| crystal | space group | case | method | DMFT magnetic-ion character of the band-edge states (lesser of the two edge values, 0 if there is no gap or a broad band defines it) [%] |
|---|---|---|---|---|
| La3N10Sr2Ti2V2 | I4/mmm, No. 139 | double counting: fixed, bands: pbesol, kelvin: 600 | PBEsol+DMFT at 600 K with a fixed double counting | 0.00 |